Simulation summary

Calculations on NaCu3TiS4 [P-43m] with HSE06 hybrid DFT yield a calculated energy gap of 2.74 eV.

Calculations on Sc3Bi2Sb [Immm] with r2SCAN+rVV10 yield an orbital-resolved DOS at EF for Sc 3d (eV⁻¹ per Sc atom) of 0.22, an orbital-resolved DOS at EF for Bi 6s (eV⁻¹ per Bi atom) of 0.001, an orbital-resolved DOS at EF for Bi 6p (eV⁻¹ per Bi atom) of 0.085, an orbital-resolved DOS at EF for Sb 5s (eV⁻¹ per Sb atom) of 0.001 and an orbital-resolved DOS at EF for Sb 5p (eV⁻¹ per Sb atom) of 0.070.

Calculations on C6H8Cl4N4Pd [P21/c] with r2SCAN+rVV10 yield a mean Bader charge on palladium atoms of 0.68 e, a mean Bader charge on carbon atoms of 0.34 e, a mean Bader charge on nitrogen atoms of -0.84 e, a mean Bader charge on hydrogen atoms of 0.36 e and a mean Bader charge on chlorine atoms of -0.57 e.

With r2SCAN+rVV10, we obtain for simple cubic Bi a calculated energy gap of 0.00 eV. In experiments on Bi (phase not stated), the band gap is 0.8 eV (monolayer, planar honeycomb bonded to SiC(0001), topologically nontrivial gap).

With r2SCAN with spin–orbit coupling, we obtain for ordered Mg0.5Hg0.5SiAs2 [I-4] a SO split-off energy of 0.32 eV, a spin-splitting energy ΔE (VB) of 3 meV, a spin-splitting parameter α of the valence band of 0.16 eV Å, a SOC-induced conduction-band spin splitting of 0.00 meV and a conduction-band spin-splitting constant α of 0.12 eV Å.

Calculations on LaNi2Cu2 [I4/mmm] with r2SCAN meta-GGA yield a formation energy of -0.12 eV per atom.

Calculations on PbBiCu4FeS6 [Pmc21] with r2SCAN meta-GGA yield a number of electrons in occupied 6s states per Pb atom of 2.0, a barycentre of the filled part of the Pb 6s band referenced to the valence band edge Ev of -7.96 eV, a number of electrons in occupied 6p states per Pb atom of 1.5, a number of electrons in occupied 6s states per Bi atom of 1.9, a barycentre of the filled part of the Bi 6s band referenced to the valence band edge Ev of -10.87 eV and a number of electrons in occupied 6p states per Bi atom of 2.3.

With r2SCAN meta-GGA, we obtain for Sc3IrGa2Al3 [P-62m] a maximum ρλ over the transport axes of 25.8 ×10⁻¹⁶ Ω m².

Calculations on Ag3Sn [Imm2] with r2SCAN meta-GGA yield a maximum ρλ over the transport axes of 13.0 ×10⁻¹⁶ Ω m².

Calculations on GdPSeS3 [P-1] with r2SCAN+rVV10 yield a formation energy of -1.14 eV per atom.

With r2SCAN+U, we obtain for MgCrSi2O6 [P21/c] a V/N of 11.0 Å³/atom.

Calculations on ScNbNi2Sn2 [R3m] with r2SCAN meta-GGA yield a number of electrons in occupied 5s states per Sn atom of 1.4, a barycentre of the filled part of the Sn 5s band referenced to the valence band edge Ev of -7.78 eV, a number of electrons in occupied 5p states per Sn atom of 3.1 and a barycentre of the filled part of the Sn 5p band referenced to the valence band edge Ev of -2.65 eV.

Calculations on Rh2MnAl [P4/mmm] with r2SCAN meta-GGA yield a mean Bader charge on rhodium atoms of -1.40 e, a mean Bader charge on manganese atoms of 0.84 e and a mean Bader charge on aluminum atoms of 1.96 e.

Calculations on La2Fe5Si4 [Fmmm] with r2SCAN meta-GGA yield an EFG Vzz (La) of 10.2 ×10²¹ V/m², a La-site field-gradient asymmetry parameter of 0.41, an abs(CQ) for La of 50.8 MHz, a highest ν_NQR(La) of 10.7 MHz, an EFG Vzz (Si) of 4.05 ×10²¹ V/m² and a Si-site field-gradient asymmetry parameter of 0.62.

Calculations on SrIrGa6 [P4/mmm] with r2SCAN meta-GGA yield a number of electrons in occupied 5d states per Ir atom of 8.1, a barycentre of the filled part of the Ir 5d band referenced to the Fermi energy of -2.77 eV, a number of electrons in occupied 4s states per Ga atom of 1.1, a barycentre of the filled part of the Ga 4s band referenced to the Fermi energy of -6.63 eV, a number of electrons in occupied 4p states per Ga atom of 2.2 and a barycentre of the filled part of the Ga 4p band referenced to the Fermi energy of -3.48 eV.

Calculations on ScHfZr [I4mm] with r2SCAN meta-GGA yield an optical dielectric constant (real part, 633 nm) of -2.9 and a dielectric loss factor ε″ at 633 nm wavelength of 15.

Calculations on FeAl2S4 [I-4] with r2SCAN shifted to the HSE06 gap yield a photon energy hν at the 1 per micron onset of direct absorption of 3.28 eV, a calculated onset–gap separation (E_onset − E_gap) of 0.18 eV, a photon energy hν at the 10 per micron onset of direct absorption of 5.27 eV, a 589 nm absorption coefficient due to k-conserving transitions of 0.00 per μm and an ideal solar cell efficiency η (thickness L = 0.5 μm, direct absorption) of 1.8 %.

Calculations on Y4CoBi [C2/c] with r2SCAN meta-GGA yield a formation energy of -0.38 eV per atom.

With r2SCAN meta-GGA, we obtain for BaPr2ZnS5 [I4/mcm] an EFG Vzz (Ba) of -4.12 ×10²¹ V/m², a Ba-site field-gradient asymmetry parameter of 0.00, an abs(CQ) for Ba of 23.5 MHz, a highest ν_NQR(Ba) of 11.8 MHz, an EFG Vzz (Zn) of -2.91 ×10²¹ V/m² and a Zn-site field-gradient asymmetry parameter of 0.00.

With r2SCAN+rVV10, we obtain for Th2GeSe [R-3m] an interband contribution to ε2 at 3 eV of 10 and an interband contribution to ε2 at 5 eV of 7.2.

Calculations on Y8RhPd2 [C2/m] with r2SCAN meta-GGA yield a V/N of 26.2 Å³/atom.

With r2SCAN meta-GGA, we obtain for BaCu2Zn2As3 [Cmcm] an orbital-resolved DOS at EF for Ba 5d (eV⁻¹ per Ba atom) of 0.14, an orbital-resolved DOS at EF for Cu 3d (eV⁻¹ per Cu atom) of 0.22, an orbital-resolved DOS at EF for Zn 3d (eV⁻¹ per Zn atom) of 0.019, an orbital-resolved DOS at EF for As 4s (eV⁻¹ per As atom) of 0.017 and an orbital-resolved DOS at EF for As 4p (eV⁻¹ per As atom) of 0.53.

With HSE06 hybrid DFT, we obtain for K3NaNp2O9 [P-3m1] a calculated direct band gap of 2.83 eV, a calculated electronic band gap Eg with SOC included of 2.21 eV and a calculated direct gap Eg,dir with spin-orbit coupling included of 2.21 eV.

Calculations on MoMnIr6 [P4/mmm] with r2SCAN meta-GGA yield a 400–700 nm absorption cross section per volume of a sphere in water in the small-particle limit of 6.6 μm²/μm³ and a 700–1350 nm absorption cross section per volume of a sphere in water in the small-particle limit of 2.6 μm²/μm³.